DFT results

r2SCAN+rVV10 run on Zr6FeCo5 [Cmmm], (010) surface, 20.0 Å film finished: specific surface energy = 2.25 J/m²